Computed values

NaBaSF (P4/nmm, tetragonal) by N12 (remark: without LO-TO splitting) → top zone-centre optical mode 318 cm-1
AgLa3Y2 (P4/mmm, tetragonal) by GGA-PBEsol → density of states within about 0.2 eV of the Fermi energy 1.527 states/eV per atom, isotropic shear modulus μ (Hill approximation) 16.29 GPa, Hill-averaged Young's modulus 42.84 GPa, c11 64.57 GPa, c12 16.83 GPa, c13 35.17 GPa